Calculated properties

r²SCAN gives the V_Sb (q = 0) defect in orthorhombic Ba5SbP2 (space group Fmmm) (supercell size: 32 atoms) an avg. 1NN radial relaxation around the defect (+ outward, − inward) of 0.081 Å and a largest displacement magnitude among host-lattice atoms of 0.647 Å.
r²SCAN predicts that a neutral Pd-on-Cu antisite in Ca2Pd2Cu (space group Immm) (30-atom cell) has an avg. 1NN radial relaxation around the defect (+ outward, − inward) of 0.113 Å and a largest displacement magnitude among host-lattice atoms of 0.113 Å.